First-principles data

- β-Si3N4(0001) termination carrying 6.0 NH2 + 6.0 NH per nm², Si atom (in H5N2Si; bonded to 2 H and N, and to N of the surface) of the adsorbed product of the step N-SiH2Cl* + N2H4 → N-SiH2(NHNH2)* + HCl (earlier: SiH2Cl2 binds at N-H and loses Cl as HCl), at a coverage of 0.67/nm²: HSE06 ΔSCF on r²SCAN+rVV10 geometries (remark: its lab check passed, but had no case like this; the product may have lower forms) core-level Si 2p3/2 binding energy (from the vacuum level of the adsorbate-free surface, calibrated to one measured line) 105.26 eV, core-level Si 2p3/2 binding-energy shift (relative to the substrate's own line) 0.58 eV
- bare Si(100), with buckled dimers (p(2×2)), surface Si atom (bonded to 3 Si, and to Si of the adsorbate; 0.4 Å below the adsorbate-free surface's top heavy atom) beside reacted SiH2(NEt2)2 (split into C4H12NSi (on Si) and C4H10N (on Si)), coverage 0.42 per nm²: r²SCAN ΔSCF on r²SCAN+rVV10 geometries (remark: its lab check passed, but had no case like this; other products may be lower) core-level Si 2p3/2 binding energy (from the vacuum level of the adsorbate-free surface, calibrated to one measured line) 104.36 eV, core-level Si 2p3/2 binding-energy shift (relative to the substrate's own line) 0.12 eV, initial-state part of the Si 2p3/2 shift (relative to the substrate's own line) 0.01 eV, final-state (screening) part of the Si 2p3/2 shift (relative to the substrate's own line) 0.11 eV
- Si0.5Ge0.5(100)-(2×1), with one H on each dimer atom, Si atom (in Cl3Si; bonded to 3 Cl, and to Si of the surface) of the adsorbed product of the step Si-H* + SiCl4 → Si-SiCl3* + HCl, coverage 0.82 per nm²: PBEsol ΔSCF on r²SCAN+rVV10 geometries (remark: its lab check passed, but had no case like this; one random arrangement of the alloy; the product may have lower forms) core-level Si 2p3/2 binding energy (from the vacuum level of the adsorbate-free surface, calibrated to one measured line) 106.80 eV, core-level Si 2p3/2 binding-energy shift (relative to the substrate's own line) 2.72 eV
- α-cristobalite SiO2(101) with 2.4 OSiMe3 and 2.4 OH per nm², surface Si atom (bonded to O and 2 C, and to C of the adsorbate; 1.3 Å below the adsorbate-free surface's top heavy atom) beside reacted C2H2 (turned into C3H5 (with CH3 from the slab, on Si)), coverage 0.61 per nm²: PBEsol ΔSCF on r²SCAN+rVV10 geometries (remark: its lab check passed, but had no case like this; one of several forms of this termination; other products may be lower) core-level Si 2p3/2 binding energy (from the vacuum level of the adsorbate-free surface, calibrated to one measured line) 105.53 eV, core-level Si 2p3/2 binding-energy shift (relative to the substrate's own line) -2.05 eV